[DFT (r2SCAN)] tetragonal BaScGe (P4/nmm): resistivity times mean free path along worst axis = 47.5 ×10⁻¹⁶ Ω m², spin polarisation of current = 29 %
[r²SCAN+U] triclinic CsNiTc2O8 (P-1): resistivity times mean free path along worst axis = 619 ×10⁻¹⁶ Ω m², spin polarisation of current = -100 %
[DFT (r2SCAN)] hexagonal VAl5 (P6322): resistivity times mean free path along worst axis = 28.4 ×10⁻¹⁶ Ω m²
[DFT (r2SCAN)] monoclinic Ba2Ni5Ge4 (C2/m): resistivity times mean free path along worst axis = 44.9 ×10⁻¹⁶ Ω m²
[DFT (r2SCAN)] BaSrMg2 (P4/mmm): resistivity times mean free path along worst axis = 26.9 ×10⁻¹⁶ Ω m²
[DFT (r2SCAN)] tetragonal Mg5Zn3 (I4/mcm): resistivity times mean free path along worst axis = 13.2 ×10⁻¹⁶ Ω m²
[DFT (r2SCAN)] orthorhombic Ca3Ni2In7 (Cmmm): resistivity times mean free path along worst axis = 31.5 ×10⁻¹⁶ Ω m²
[DFT (r2SCAN)] triclinic Ta2Nb6V (P-1): resistivity times mean free path along worst axis = 9.24 ×10⁻¹⁶ Ω m²
[DFT (r2SCAN)] hexagonal Zr5Sn3 (P63/mcm): resistivity times mean free path along worst axis = 38.5 ×10⁻¹⁶ Ω m²
[DFT (r2SCAN)] Sn2P (Cmcm): resistivity times mean free path along worst axis = 19.5 ×10⁻¹⁶ Ω m²
[DFT (r2SCAN)] rhombohedral LaGe3 (R-3m): resistivity times mean free path along worst axis = 20.1 ×10⁻¹⁶ Ω m²
[DFT (r2SCAN)] orthorhombic LuPt (Pnma): resistivity times mean free path along worst axis = 22.4 ×10⁻¹⁶ Ω m²